Simulation summary

Formula	Symmetry	System	Functional	Remark	Result
niobium zirconium molybdenum nitride (NbZr2Mo3N6)	P3m1	-	r²SCAN	-	volume 11.0 Å³ per atom
B6N5P	P-6m2	-	GFN1-xTB (tight binding)	-	elastic constant C44 2.30 GPa; Poisson's ratio (Hill average) 0.302
ordered Sc0.6Al0.4N	C2/m	ε_biax = -1.5% in the (100) plane	GGA-PBEsol	doubtful: the gap is so narrow that the bands may be inverted	electron effective mass 0.28 electron masses
magnesium copper zinc oxide (MgCuZnO3)	P3m1	-	MACE-MPA-0 (machine-learned potential)	-	elastic constant C44 25.49 GPa